Computed values

formula & space group & system & method & average outward relaxation of the first-neighbor shell around the defect [Å] & largest displacement magnitude among host-lattice atoms [Å] \\
\hline
monoclinic ordered PbS0.625Se0.375 & P2/m, No. 10 & V(S)^{0} (site 4 of 4), 32-site supercell & r²SCAN & -0.048 & 0.076 \\
tetragonal NbW3Mo2 & P4/mmm, No. 123 & V(W)^{0} (next to 4 Mo and 4 W), 24-site supercell & r²SCAN & -0.022 & 0.034 \\
monoclinic Ca3Pt7Al2 & C2/m, No. 12 & V(Ca)^{0} (20-fold site), 36-site supercell & r²SCAN & -0.039 & 0.349 \\
trigonal Ta2Sn3S2Se8 & P3m1, No. 156 & V(Se)^{0} (site 3 of 8), 45-site supercell & r2SCAN+D3(BJ) & 0.421 & 0.512 \\
tetragonal SrYGa & P4/nmm, No. 129 & Y(Ga)^{0}, 24-site supercell & r²SCAN & 0.120 & 0.370 \\
monoclinic SrAuBiSe3 & P2_1/m, No. 11 & Sr(Bi)^{0}, 24-site supercell & r²SCAN & 0.044 & 0.230 \\
YFe2GeP & I4mm & neutral Ge-on-P antisite, 25-atom cell & r²SCAN & 0.078 & 0.079 \\
tetragonal Ba2AuIn4Ge3 & P-4m2, No. 115 & V(Ge)^{0} (4-fold site), 30-site supercell & r²SCAN & -0.106 & 0.113 \\
Mg3ScZr2 & C2/m & neutral Sc-on-Zr antisite (next to 5 Mg, 1 Sc and 6 Zr), 36-atom cell & r²SCAN & 0.018 & 0.066 \\
Ba2RhNi & R3m & neutral Ni-on-Rh antisite, 28-atom cell & r²SCAN & -0.071 & 0.071 \\
tetragonal SrLa4Te5 & I4/mmm, No. 139 & V(Te)^{0} (next to 2 La and 4 Sr), 30-site supercell & r²SCAN & -0.027 & 0.141 \\
monoclinic TeBr4 & C2/c, No. 15 & V(Br)^{0} (2-fold site), 30-site supercell & r2SCAN+D3(BJ) & -0.104 & 0.224 \\
rhombohedral Ga2Al5Sb7 & R3m, No. 160 & V(Al)^{0} (site 4 of 5), 42-site supercell & r²SCAN & -0.260 & 0.285 \\
hcp Mg & P6_3/mmc, No. 194 & V(Mg)^{0}, 36-site supercell & r²SCAN & -0.018 & 0.022 \\
rhombohedral ordered Sn0.0625Ge0.9375 & R3m, No. 160 & V(Ge)^{0} (site 14 of 15), 48-site supercell & r²SCAN & -0.319 & 0.433 \\
tetragonal Au12AgZn3 & P4/mmm, No. 123 & V(Au)^{0} (site 4 of 5), 32-site supercell & r²SCAN & -0.080 & 0.313 \\
monoclinic Sc3AlO6 & C2/m, No. 12 & V(Sc)^{0} (6-fold site), 40-site supercell & r²SCAN & 0.168 & 0.344 \\
hexagonal SrPdIn & P-6m2, No. 187 & V(Pd)^{0}, 36-site supercell & r²SCAN & -0.053 & 0.053 \\
tetragonal CaPt2B2C & I4/mmm, No. 139 & C(B)^{0}, 30-site supercell & r²SCAN & 0.073 & 0.109 \\
H2InPO5 & P-1 & neutral O vacancy (site 5 of 5), 36-atom cell & HSE & 0.075 & 0.974 \\
K2RuBr6 & Fm-3m & neutral Ru-on-Br antisite, 36-atom cell & r²SCAN & -2.135 & 2.135 \\
Nb2WMo & F-43m & neutral Nb vacancy (next to 4 Nb and 4 W), 32-atom cell & r²SCAN & -0.076 & 0.133 \\
tetragonal V5GaB2 & I4/mcm, No. 140 & v(V)^{0} (14-fold site), 32-site supercell & r²SCAN & -0.025 & 0.113 \\